DFT results

CrLi₃Pu₂S₆ (space group C2/m, No. 12) by r2SCAN => m*h,a 1.7 m_e, mh* along b 6.9 m_e
Cl₈RbSn₂Ti (space group P1̄, No. 2) by r²SCAN+U+rVV10 => hole mass 12° off [11̄1] 1.9 m_e, hole mass 9° off [111̄] 3.4 m_e, hole mass 14° off [011] 27 m_e
Cd₂Cl₇Cs₂Rb (space group I4/mmm, No. 139) by r²SCAN+rVV10 => hole effective mass mh* in the (001) plane 1.3 m_e
SrTeO₃·H₂O (space group P2₁/c, No. 14) by r²SCAN+rVV10 => hole effective mass at 9° from the c axis 3.5 m_e, mh* along b 6.3 m_e, mh* (9° from a*) 16 m_e
Ag₃F₈Pa (space group I4/mmm, No. 139) by r2SCAN => hole effective mass mh* in the (001) plane 10 m_e, m*h,∥c 17 m_e
BaSr2Al2P4 (space group C2/m) by r²SCAN+rVV10 => hole effective mass at 10° from the c axis 0.37 m_e, mh* along b 0.52 m_e, mh* (10° from a*) 1.2 m_e
Na2Ca(SO4)2 (space group C2/c) by r2SCAN => hole effective mass at 6° from the c axis 3.2 m_e, mh* (6° from a*) 10 m_e
C₄H₃N₅O₃ (space group P2₁/c, No. 14) by r²SCAN+rVV10 => mh* along b 1.5 m_e, hole mass 19° off [101̄] 5.4 m_e, hole mass 13° off [101] 17 m_e
Li2BrCl (space group P-4m2) by r2SCAN => hole effective mass mh* in the (001) plane 1.4 m_e, m*h,∥c 9.8 m_e
Sr2MnO3F (space group P4/nmm) by r²SCAN+U => hole effective mass mh* in the (001) plane 5.3 m_e
monazite-type CaO₄S by r2SCAN => mh at 4° to the (001) plane normal 4.1 m_e, mh* along b 5.8 m_e, hole effective mass mh* at 4° from [100] 19 m_e
Cu₂FeO₇Sr₂Y (space group Ima2, No. 46) by r²SCAN+U => mh* along b 0.34 m_e, m*h,∥c 0.49 m_e